{"compound": "intermetallic Nb2Cu", "system": "(001)-oriented slab, thickness of about 9 Å, with substitution of the outermost Nb by V", "method": "PBEsol", "average nearest-neighbor distance ⟨dNN⟩ [angstrom]": 2.623, "thickness excluding van der Waals radii [angstrom]": 6.721, "separation between a replacement atom and the closest atom in the rest of the thin film [angstrom]": 2.636}
{"compound": "Hf4ZrCu", "space_group": "P4/mmm", "system": "(110) surface, 8.8 Å film", "method": "r2SCAN", "average nearest-neighbor distance ⟨dNN⟩ [angstrom]": 2.843, "distance between the top and bottom atomic planes of the slab [angstrom]": 6.875, "minimum nearest-neighbour distance [angstrom]": 2.677}
{"compound": "tetragonal intermetallic RhAg3Zn4", "space_group": "P4/mmm, tetragonal", "system": "(110) surface plane, 6.5 Å thick film", "method": "r2SCAN", "average nearest-neighbor distance ⟨dNN⟩ [angstrom]": 2.646, "distance between the top and bottom atomic planes of the slab [angstrom]": 4.474, "minimum nearest-neighbour distance [angstrom]": 2.492}
{"compound": "TaSn2", "space_group": "P6222", "system": "(11-20) surface, 3.6 Å film", "method": "r2SCAN", "average nearest-neighbor distance ⟨dNN⟩ [angstrom]": 2.740, "distance between the top and bottom atomic planes of the slab [angstrom]": 3.272, "minimum nearest-neighbour distance [angstrom]": 2.695}